Crystal  Symmetry  Case  Theory  Remark  Result
ordered GaP0.5As0.5  Pm  Se substitutional on P (site 1 of 4), 1-in-8 replacement  DFT-HSE06  doubtful: it includes the strain energy of another functional's geometry  substitutional energy 0.89 eV
Ti2FePt  P4/mmm  (110) surface, 4.0 Å film  DFT-r2SCAN  -  mean nearest-neighbor separation 2.478 Å; film thickness measured between the outermost atomic centers 2.100 Å; shortest interatomic distance d_min 2.391 Å
MgScHf  -  (100) film, about 8 Å thick, with Ag for the outermost Mg  DFT-r2SCAN  -  calculated band-gap energy 0.00 eV
ZrFeNi2Pd2  Imm2  -  DFT-r2SCAN  -  mean atomic volume 14.5 Å³ per atom